Simulation summary

bare rutile TiO2(110), ordered monolayer of the phosphonic acid C11H23O3P (R-PO(OH)2 → RPO3H* + H*, R = undec-10-enyl, H* on a surface anion), 2.61 molecules per nm², 1 per cell / optB88-vdW on rev-vdW-DF2 geometries (remark: not checked against measurements; sensitive to the slab's thickness) / reaction energy per molecule relative to the uncoated surface and gas-phase molecules (negative = favorable): -3.87 eV
Si0.5Ge0.5(100)(2×1) with two Cl per dimer (one on each atom), etch step (*Ge)2GeCl2 → the surface without it + GeCl2(g) (GeCl2 leaving; once the site has reacted with 1 HCl), at the Ge that starts bonded to Cl at 2.17, Cl at 2.18, Ge at 2.45 and Ge at 2.46 Å, whose 2.45 Å bond breaks, whose 2.46 Å bond breaks, 1.22 nm² cell / transition-state theory on rev-vdW-DF2//r2SCAN+rVV10 (remark: r2SCAN+rVV10 missed its lab check on barriers; includes the strain of a crowded layer; one random arrangement of the alloy; the products lie above the transition state) / common logarithm of the barrier-crossing rate coefficient in s⁻¹ at 25 °C: -1.3 / common logarithm of the barrier-crossing rate coefficient in s⁻¹ at 250 °C: 5.5 / common logarithm of the barrier-crossing rate coefficient in s⁻¹ at 600 °C: 9.2
RuCl4* → RuCl3* + Cl* on Ru(0001) precovered with 13.8 Al/nm², 1.02 nm² cell / harmonic transition-state theory on r2SCAN+rVV10//rev-vdW-DF2 (remark: the same calculation in rev-vdW-DF2 missed its lab check on clean surfaces' barriers; may be too fast, as any rise to the separated fragments isn't counted; may be bound too weakly, as this method favours another spin; further bonds break past the saddle) / log10(k1/s⁻¹), forward step, T = 200 °C: 8.3 / log10(k1/s⁻¹), forward step, T = 300 °C: 9.1 / log10(k1/s⁻¹), forward step, T = 400 °C: 9.8 / reactive sticking coefficient at 300 °C (log10): 0.0
amorphous In-Ga-O with In:Ga = 2:1, O atom (neighbours In at 2.07 Å (which has 5 O), In at 2.08 Å (5 O), In at 2.11 Å (6 O)), defect-free, quenched sample 6, 1 eV broadening, energy scale calibrated to ZnO's measured peak / r2SCAN with a full core hole (remark: such values missed their lab check; a learned potential made the glass) / O K-edge XAS peak position (5th of 5 peaks): 547.1 eV
Si (silicon), Sn–F defect pair (Sn_Si–F_i), net spin 0 μB at charge +1 and 1 μB at charge 0, in a metastable form at charge +1 / HISS (remark: it has rearranged away from the named sites; one charge is never the lowest (negative U); the pair isn't bound at some charges) / mass-weighted displacement ΔQ between charge states +1 and 0: 2.76 amu^½ Å / maximum ionic displacement between the +1 and 0 charge states: 0.28 Å
the third intermediate in the aqueous cleavage of the Si-O bond of Si(OH)2F-OH by acid hydrolysis with H3O⁺, 3 further explicit waters, etchant at 1 mol/L, associative path; at this point: adduct / ωB97M-V/SMD//B3LYP-D4 / Wiberg bond index (WBI) for the Si-O bond to the departing group: 0.38 / intrinsic atomic orbital (IAO) charge on the Si center: 1.94 e / IAO charge q(O) of the leaving atom: -0.69 e
GaAs (F-43m) with Tl on 1.56% of the Ga sites (3.4×10²⁰ cm⁻³), periodic array of neutral dopants, at the undoped r2SCAN lattice, no spin-orbit coupling / TASK on r2SCAN geometries (remark: not checked against measurements) / conduction band velocity normalized to the undoped band's at the level one electron per dopant would reach (corrected for the dopant array's band folding): 0.99 / Bloch spectral weight of the unfolded CB where EF would lie if each dopant donated one electron: 98 % / proportion of conduction-band wavefunction weight on Tl sites at EF assuming one electron per dopant: 3.9 % / projected weight of the undoped conduction band on the atom to be replaced, at the level one electron per dopant would reach: 1.0 %
beta-gallia, N–Li defect pair (N_O–Li_i), charge +1, spin 1/2, on the O site with 3 Ga at a mean 1.87 Å, about C1 symmetry, nucleus: Ga with 3 O at 1.83 to 1.86 Å and 1 N at 1.89 Å, 1.89 Å from the atom with the most spin / DFT-HSE06 (remark: the isotropic part lacks core polarization) / ⁶⁹Ga isotropic hyperfine coupling: -124 MHz / ⁶⁹Ga anisotropic hyperfine parameter b (A∥ = a + 2b): 2.91 MHz
gaseous CoCp(C2Me2), name: (2-butyne)(cyclopentadienyl)cobalt / B2GP-PLYP-D3(BJ)//ωB97X-D3(BJ) (remark: not checked against measurements; a ground state's spin is unsure; spin-contaminated) / vertical ionisation energy (VIE): 7.09 eV / adiabatic ionization energy: 6.49 eV / vertical first electron affinity: 0.86 eV / EA_ad: 1.29 eV
interstitial O at the coincidence interface of Si-terminated CoSi2(111) with β-Si3N4(0001), one solute atom per 0.49 nm², matched at 4:1 surface cells, rotated by 0°, Si3N4 strained by -1.2% and -1.2% / DFT-r2SCAN (remark: not checked against measurements; an idealized interface, with no sites tried inside the Si3N4; depends on the coverage, as the cell is narrow; the fracture surfaces are metastable; includes a transfer of charge that parted faces wouldn't have) / surface segregation energy of an interstitial solute from bulk CoSi2 onto the Si3N4 fracture surface (< 0 when bound): -0.05 eV
reduced-density amorphous InGaZnO4 (ρ = 5.24 g cm⁻³), O atom (bonded to 2 Ga and 1 Zn; 3.45 Å from the defect) at interstitial H (charge +1; as a hydroxyl; nearest metals Zn at 2.5 Å, In at 2.7 Å, Zn at 3.0 Å, Zn at 3.1 Å and Ga at 3.4 Å) / HSE06 on r2SCAN geometries (remark: such values missed their lab check; a learned potential made the glass; includes a lasting rearrangement of the glass; the sign means little, as η is near 1) / ¹⁷O quadrupolar coupling constant C_Q: -5.30 MHz
amorphous HfO2 on an amorphous InGaZnO4 substrate, added O atom (bonded to 1 O at 1.46 Å, 1 Hf at 2.10 Å and 1 Zn at 2.18 Å; 0.5 Å into the amorphous HfO2 from the interface) at interstitial O (charge 0; 0.5 Å into the amorphous HfO2 from the interface) in a stack / HSE06 ΔSCF (remark: atoms' shifts narrowly missed their lab check; one small model of the interface) / core-level shift (CLS) of O 1s from its mean binding energy inside the pristine (defect-free) amorphous HfO2: 2.33 eV
Zn/Mo co-substituted GaN in the layered hexagonal phase, kept flat, with cation-site fractions of 37.5% and 12.5%, respectively, stress-free, one quasi-random Ga24Zn18Mo6N48 cell / DFT-r2SCAN (remark: the same calculation in HSE06 missed its lab check; a structure wasn't relaxed in its final electronic state; an electronic state is unsure; a structure has almost no gap, so the k-mesh may be too coarse) / calculated Eg (counting any defect levels): 0.05 eV
adsorbed CCCC(C)O → adsorbed CCCCC + adsorbed O on θ-CuAl2(101) with Al/Cu termination / optB88-vdW//rev-vdW-DF2 (remark: not checked against measurements; the surface itself rearranges) / ΔE of reaction with adsorbates at infinite separation: -1.11 eV
(001) face of bare monoclinic ZrO2, ordered monolayer of the carboxylic acid C19H38O2 (R-COOH → RCOO* + H*, R = octadecyl, H* on a surface anion) / optB88-vdW on rev-vdW-DF2 geometries (remark: not checked against measurements; the surface may rebuild to a lower form; a small difference, which magnifies errors; at one density or more, includes a rearrangement of the surface) / grafting energy per additional molecule between grafting densities of 2.48 and 3.73 nm⁻² (negative = favourable): -4.5 eV
regular O atom (as a self-trapping site) near the interface of amorphous Al2O3 on amorphous InGa3Zn2O8, 3.8 Å into the amorphous Al2O3 from interface 2, at a site bonded to 2 Al / DFT-HSE06 (remark: one site in one model) / integrated spin density in charge state +1: 1 μB / Hirshfeld spin on the main spin-bearing atom, O, q = +1: 0.78 μB
H3PO4-induced Si–O bond scission in Si(OSiH3)2(CH3)–OSiH3 (low-k OSG cluster model) in water, 3 further explicit waters, etchant at 1 mol/L, associative path / r2SCAN-D4/SMD//B3LYP-D4 (remark: this method missed its lab check) / free energy ΔG of the reaction intermediate referenced to infinitely separated reactants (adduct, 25 °C): 75.1 kJ/mol
SiO2 on Si0.75Ge0.25(001) biaxially strained to the Si lattice constant, Ge atom (bonded to 4 Si at 2.41 to 2.70 Å; 2.1 Å from the defect's centre; 6.6 Å into the Si0.75Ge0.25 from the interface) at a Ge vacancy (charge -2; 7.7 Å into the Si0.75Ge0.25 from the interface) in a stack / HSE06 ΔSCF (remark: atoms' shifts narrowly missed their lab check; one small model of the interface; the alloy is an ordered stand-in) / Ge 2p core-level shift relative to the mean binding energy inside defect-free Si0.75Ge0.25: -1.02 eV
initially bare MgO(100), with O replaced by 2 F at 2.8 per nm², recoil ejection of F from the surface, kick along the outward normal to the F atom, which has 4 F-Mg bonds to the surface and lies 2.01 Å below the highest atom, 1.41 nm² cell at 0 K, one trajectory after a recoil of 17.41 eV / r2SCAN molecular dynamics / magnetisation integrated within the F's atomic spheres at t = 4.09 fs: 0.00 μB / magnetisation integrated within the F's atomic spheres at t = 8.42 fs: 0.00 μB / magnetisation integrated within the F's atomic spheres at t = 12.45 fs: 0.00 μB / magnetisation integrated within the F's atomic spheres at t = 17.79 fs: 0.00 μB / magnetisation integrated within the F's atomic spheres at t = 24.25 fs: 0.00 μB / magnetisation integrated within the F's atomic spheres at t = 29.97 fs: 0.00 μB
amorphous In-Zn-O with In:Zn = 1:5, Zn atom (bonded to 4 O; 2.03 Å from the defect) at an O vacancy (charge +2; the missing O was bonded to 2 In and 2 Zn; nearest metals Zn at 2.0 Å, In at 2.4 Å, Zn at 2.6 Å, In at 2.9 Å and Zn at 3.3 Å) / HSE06 on r2SCAN geometries (remark: such values missed their lab check; a learned potential made the glass) / ⁶⁷Zn quadrupole coupling constant (C_Q): 24.9 MHz
α-Al2O3 (0001) (hydroxylated, bridging OH: 15.3 nm⁻²), Al atom (in C2H6Al; bonded to 2 C, and to 2 O of the surface) of the adsorbed product of the step O-H* + AlMe3 → O-AlMe2* + CH4, coverage 0.73 per nm² / HSE06 ΔSCF on r2SCAN+rVV10 geometries (remark: its lab check passed, but had no case like this; the product may have lower forms) / EB(Al 2p3/2) − EB(substrate Al 2p3/2): -0.21 eV
ligand-exchange pathway from Hf(CH3O)2(CH3)2 + Al(CH3)3 to Hf(CH3O)(CH3)3 + Al(CH3O)(CH3)2 in the gas phase / ωB97X-D3(BJ) / reaction entropy change ΔS at 298 K and a pressure of 1 bar: 6.6 J/(mol K) / zero-point energy correction to the reaction enthalpy: -2.2 kJ/mol
amorphous SiO2 surface with an OH density of 4.1 nm⁻², etch step (*O)2Si(OH)2 + HF(g) → (*O)2SiF(OH) + H2O(g) (HF replacing OH), at a site where one Si atom starts bonded to O at 1.60, O at 1.63, O at 1.64, O at 1.64 Å, 1.45 nm² cell / rev-vdW-DF2//r2SCAN+rVV10 (remark: not checked against measurements; one patch of a glass that a learned potential made; one site of one small amorphous model; the surface is metastable, as it has a lower form) / adsorption energy E_ads prior to reaction, with negative values for exothermic adsorption: -0.74 eV
VN [P-6m2], F trapped at a vacancy of V, F next to 2 V and 4 N / DFT-r2SCAN / closest F-V contact: 1.85 Å / closest F-N contact: 2.15 Å / distance from F to the nearest ideal V lattice site (vacant): 1.17 Å